a-Y$_{2}$Si$_{2}$O$_{7}$, reaction Y-O + HF → Y-F + H-O of one molecule with one Y-O bond, at one 2.41 Å bond picked for a low transition state, with the attacked Y bonded to 8 O, and the leaving O to 1 Si and 3 Y at angles of 96°, 101° and 151° to the bond, in the product | r²SCAN+rVV10 (remark: a learned potential made the glass; other bonds change too; the molecule falls apart with no barrier; the attacked bond doesn't fully break) | Bader charge of the attacked Y: 2.34 e | Bader charge of the leaving O: -1.51 e | Bader charge of the molecule's F: -0.80 e | Bader charge of the transferred H: 0.66 e